Simulation summary

Task: estimate the r2SCAN+rVV10 result for the Zr3As(211) surface (space group P4_2/n).
Answer: work function 3.9 eV

Q: What does r²SCAN give for the RuIr3(110) surface (space group I4/mmm)?
A: The work function is 4.9 eV.

Task: estimate the r²SCAN result for the (01-12) surface of Hf5Tl2C3 (space group R-3m).
Answer: work function 3.7 eV

Task: estimate the r²SCAN result for the La2Ir7(0001) surface (space group R-3m).
Answer: work function 2.7 eV

Task: estimate the r²SCAN result for the CaZn(010) surface (space group Cmcm).
Answer: work function 2.6 eV

Task: estimate the GGA-PBEsol result for the YPd2Si2(116) surface (space group I4/mmm).
Answer: work function 4.1 eV

Q: What does r²SCAN give for the W3Al(100) surface (space group Pm-3n)?
A: The work function is 4.5 eV.

Task: estimate the r²SCAN result for the Heusler PrAu2In(110) surface.
Answer: work function 3.5 eV

Task: estimate the GGA-PBEsol result for the fluorite-type CoSi2(111) surface (space group Fm-3m) (no spin).
Answer: work function 5.1 eV
When CoSi2 (Fm-3m) is measured, the work function is 4.55 eV (polycrystal).

Q: What does r²SCAN give for the Pd8Ga2Te(010) surface (space group Imma)?
A: The work function is 4.9 eV.

Task: estimate the r²SCAN result for the Ta2Si(103) surface (space group I4/mcm).
Answer: work function 4.1 eV

Q: What does r²SCAN give for the Ir3Ge4(211) surface (space group Pnma)?
A: The work function is 4.8 eV.

Task: estimate the r²SCAN result for the (103) surface of Fe2Pt (space group I4/mmm).
Answer: work function 4.8 eV

Task: estimate the r2SCAN+rVV10 result for the Ac5Te7(101) surface (space group C2/m).
Answer: work function 3.8 eV

Task: estimate the r²SCAN result for the TaFePt2(001) surface (space group I4/mmm).
Answer: work function 4.4 eV

Task: estimate the r2SCAN+rVV10 result for the 1T-GeTe2(10-11) surface (space group P-3m1).
Answer: work function 5.5 eV

Task: estimate the r²SCAN result for the Nd2Ni2Al(013) surface (space group Immm) (no spin).
Answer: work function 3.2 eV

Q: What does r2SCAN+rVV10 give for the (11-20) surface of Pt2In3 (space group P-3m1)?
A: The work function is 4.7 eV.

Q: What does r²SCAN give for the GdMo5O8(010) surface (space group P2_1/c)?
A: The work function is 5.0 eV.

Task: estimate the GGA-PBEsol result for the La5Ge3(10-11) surface (space group P6_3/mcm).
Answer: work function 2.9 eV

Q: What does r²SCAN give for the (012) surface of MoRhSi (space group Pnma)?
A: The work function is 4.5 eV.

Q: What does r²SCAN give for the Ir2Si(011) surface (space group Pnma)?
A: The work function is 5.0 eV.

Task: estimate the r²SCAN result for the (221) surface of NdPt3 (space group Pm-3m).
Answer: work function 4.1 eV

Q: What does r²SCAN give for the Ir3Si(101) surface (space group I4/mcm)?
A: The work function is 5.1 eV.